Computed values

the gas-phase dissociation GeH2(tBu)⁺ → GeH(tBu) + H⁺ was studied in ωB97M-V//ωB97X-D3(BJ) (remark: not checked against measurements), where its dissociation energy at 0 K equals 8.87 eV.
Within harmonic transition-state theory on rev-vdW-DF2, the dissociation of adsorbed SiCl2CH3 into adsorbed SiClCH3 and Cl on Mo(110) (remark: this method missed its lab check on barriers; further bonds break past the saddle) is found to have a log10 of the forward rate constant in s⁻¹ (200 °C) of 13.0, a log10 of the forward rate constant in s⁻¹ (300 °C) of 13.0, a log10 of the forward rate constant in s⁻¹ (400 °C) of 12.9 and a log10 of the backward rate constant in s⁻¹ (300 °C, per site at unit coverages) of 8.8.
the gas-phase dissociative ionization e⁻ + HfCp2F2 → HfCp2F + F⁺ + 2 e⁻ was studied in B2GP-PLYP-D3(BJ)//ωB97X-D3(BJ) (remark: not checked against measurements), where its thermochemical threshold energy at 0 K equals 23.64 eV.
the isolated neutral C–I diatomic system (lowest state identified, negative values mean the iodine end is negative) was studied in scalar-relativistic r²SCAN, where its dipole moment (0.5 Å apart) equals 2.81 D, its dipole moment (0.6 Å apart) equals 1.58 D, its dipole moment (0.7 Å apart) equals -2.17 D, its dipole moment (0.8 Å apart) equals -1.80 D, its dipole moment (0.9 Å apart) equals -0.83 D and its dipole moment (1 Å apart) equals -0.47 D.
One He atom in glassy Al2SiO5 was studied in r²SCAN+rVV10 (remark: not checked against measurements; a learned potential made the glass; in some cells counted from a lower form of the glass), where its barrier to diffusion (highest point of the easiest path through the glass, relative to the lowest site, median over 5 cells) equals 0.88 eV and its barrier to diffusion with zero-point energy (highest point of the easiest path through the glass, relative to the lowest site, median over 5 cells) equals 0.93 eV.
Within r²SCAN ΔSCF, a Zn atom (neighbours O at 1.89, 1.91, 2.16 and 2.36 Å; H at 1.88 Å; nearest metal In at 3.17 Å; 1.86 Å from the defect) at an O vacancy holding one H (charge +1; as H on metal; the missing O was bonded to 1 In and 3 Zn; nearest metals Zn at 1.9 Å, In at 1.9 Å, Zn at 2.1 Å, Zn at 2.6 Å and Zn at 3.3 Å) in a-InZnO (In:Zn = 1:1) (remark: not checked against measurements; a learned potential made the glass; without the cell's charged background, about 0.2 eV higher per unit of positive charge) is found to have a core-level Zn 2p binding-energy shift (relative to its element's mean in the defect-free film) of 0.26 eV.
One impact of a neutral 25 eV Ar atom on a-SiO2 surface at a free OH coverage of 1.4 per nm² (incident along the normal, on a line that passes 1.52 Å from O 3.6 Å below the top and 1.12 Å from O 6.3 Å below the top, slab at 0 K, depths below the host's highest atom, negative above it) was studied in r²SCAN molecular dynamics (remark: the total energy wasn't well conserved; one trajectory, not a mean; a learned potential made the glass), where its gain in potential energy (at 37.5 fs) equals 4.30 eV, its gain in potential energy (at 44.3 fs) equals 3.00 eV, its gain in potential energy (at 67.5 fs) equals 15.09 eV, its gain in potential energy (at 129 fs) equals 9.51 eV, its gain in potential energy (at 250.5 fs) equals 6.06 eV and its gain in potential energy (at 372 fs) equals 4.20 eV.
V_O defect in amorphous InGaZnO4 with a low density of 4.75 g/cm³ (168-atom cell, configuration 2) was studied in HSE06 + transition-state theory with r²SCAN prefactors (remark: a learned potential made the glass; not checked against measurements; the highest saddle's energy is only estimated), where its log10 of the defect's diffusivity in cm²/s (charge +2, at 100 °C) equals -24.6, its log10 of the defect's diffusivity in cm²/s (charge +2, at 200 °C) equals -19.5, its log10 of the defect's diffusivity in cm²/s (charge +2, at 300 °C) equals -16.3 and its log10 of the defect's diffusivity in cm²/s (charge +2, at 400 °C) equals -14.0.
Li on Zr's site in monoclinic ZrO2 (P21/c) (net spin 1 μB at charge 0 and 0 μB at charge -1) was studied in DD-r²SCAN (remark: such values missed their lab check), where its vertical emission energy if radiative (electron capture at charge 0) equals 2.45 eV and its vertical photoionization energy (electron release from charge -1) equals 5.57 eV.
Within TASK, near-interface oxygen vacancy in a-SiO2/a-InGaZnO4, structural model 2 (1.8 Å from interface 2 in a-SiO2, coordinated by 1 In and 1 Si) (remark: one site in one model; shallow levels aren't counted) is found to have a stable charge with the Fermi level at the VBM of amorphous InGaZnO4 of 2 e and a stable charge with the Fermi level at the CBM of amorphous InGaZnO4 of 0.00 e.
Within optB88-vdW//rev-vdW-DF2, the reaction COOH* → COH* + O* on Co(0001) (remark: not checked against measurements) is found to have a reaction energy (each species adsorbed separately) of -0.45 eV.
Within harmonic transition-state theory on RPBE//rev-vdW-DF2, the dissociation of adsorbed RhCl(PF3) into adsorbed Rh(PF3) and Cl on the Al/Rh-terminated RhAl(110) surface (remark: the saddle has no imaginary mode on a rigid slab) is found to have a log10 of the forward rate constant in s⁻¹ (200 °C) of 9.2, a log10 of the forward rate constant in s⁻¹ (300 °C) of 9.8, a log10 of the forward rate constant in s⁻¹ (400 °C) of 10.2 and a log10 of the backward rate constant in s⁻¹ (300 °C, per site at unit coverages) of 10.7.